DFT results

Fr2TaCl6 (Fm-3m), (111) surface, 6.0 Å film by r²SCAN+SOC => work function Φ 3.17 eV
trigonal Zn<sub>2</sub>Au<sub>2</sub>MgBa (No. 164), (10-10) surface, film thickness 3.9 Å by HISS (remark: doubtful) => work function Φ 4.01 eV